Within DD-PBE0 on HSE06 geometries, a complex of hydrogen in an interstitial position and a silicon vacancy defect in 3C-SiC (3C polytype, charge -1, spin 1, about C3v symmetry, nucleus: Si with 4 C at 1.83 to 1.91 Å, 1.83 Å from the atom with the most spin, mean of 3 alike) (remark: the isotropic part lacks core polarization) is found to have an isotropic hyperfine constant a(²⁹Si) of 11.7 MHz and a ²⁹Si anisotropic HFCC A_aniso (A∥ = A_iso + 2A_aniso) of 0.07 MHz.
Within DFT-r2SCAN, an O atom (bonded to 3 In and 1 Zn; 3.40 Å from the defect) at an O vacancy (charge +2; the missing O was bonded to 3 In; nearest metals In at 2.1 Å, In at 2.3 Å, In at 2.5 Å, In at 2.9 Å and In at 3.4 Å) in amorphous 10:1:1 indium-gallium-zinc oxide (remark: not checked against measurements; a learned potential made the glass; without the cell's charged background, about 0.2 eV higher per unit of positive charge; with the core hole its sign may differ) is found to have an initial-state O 1s core-level shift (CLS) from the mean O binding energy in the defect-free film of 0.75 eV and an O 1s binding energy shift without final-state effects, relative to the same atom in the absence of the defect of 0.08 eV.
Within ωB97M-V//ωB97X-D3(BJ), the unimolecular decomposition of the free TiOI cation to I + TiO⁺ (remark: not checked against measurements; unsure, as CCSD(T) disagrees) is found to have an energy of dissociation at 0 K of 1.93 eV.
Within ωB97M-V//ωB97X-D3(BJ), the gas-phase protolysis TiI4 + H2O2 → Ti(OOH)I3 + HI (remark: this method missed its lab check on transition metals' reaction enthalpies) is found to have a ΔH_rxn at 298 K of -24.5 kJ/mol, a molar Gibbs energy change on reaction at 100 °C and a pressure of 1 bar of -26.8 kJ/mol, a molar Gibbs energy change on reaction at 200 °C and a pressure of 1 bar of -27.9 kJ/mol, a molar Gibbs energy change on reaction at 300 °C and a pressure of 1 bar of -29.3 kJ/mol and a molar Gibbs energy change on reaction at 400 °C and a pressure of 1 bar of -30.9 kJ/mol.
Within rev-vdW-DF2, oxygen adatom on oxygen-precovered iridium (111) (5.0 × 10¹⁴ preadsorbed atoms/cm²) (supercell area of 1.61 nm²) (remark: this method missed its lab check on clean surfaces; the clean surface's cell may differ in width) is found to have a shift in adsorption energy vs. the clean surface (positive if weaker) of 0.32 eV.
A Zn atom (with a share of the trapped electrons; neighbours O at 1.95, 1.99 and 2.17 Å; nearest metal Zn at 2.49 Å; 1.84 Å from the defect) at an O vacancy (charge 0; the missing O was bonded to 4 Zn; nearest metals Zn at 1.5 Å, Zn at 1.5 Å, Zn at 1.8 Å, Ga at 2.9 Å and Zn at 3.0 Å) in amorphous Ga-Zn oxide (Ga:Zn = 1:2) was studied in DFT-r2SCAN (remark: a learned potential made the glass), where its Δns in the atomic sphere relative to the same atom without the defect equals 0.05.
Within DFT-PBEsol, Ti substituting for Al at the metastable form of the coincidence interface of RuAl(110) with O-terminated α-quartz SiO2(0001) (one solute atom per 1.26 nm², with SiO2 strained 1.1% and -1% to fit a 10:6 surface-cell match at 0° rotation) (remark: not checked against measurements; an idealized interface, with no sites tried inside the SiO2; the partner has distorted; the clean interface may be only metastable; the interface was relaxed in a higher electronic state) is found to have an energy change on moving the solute from a substitutional site in bulk RuAl to the most stable segregation site of -0.04 eV.
Within r²SCAN ΔSCF on r²SCAN+rVV10 geometries, a Hf atom (bonded to 3 N and 5 C, and to 2 O of the surface) of intact adsorbed HfCp(NMe2)3 on (110) surface of molybdenum with a 2×1 superstructure of oxygen in threefold hollows at half-monolayer coverage (adsorbed at a surface density of 0.89 × 10¹⁴ per cm²) (remark: its lab check passed, but had no case like this; its calibration, in a metal, may not carry over; at best metastable, as a reacted form is lower; less sure for a transition metal in a compound) is found to have an EB(Hf 4f7/2) (EF = 0, calibrated to one experimental line) of 16.37 eV.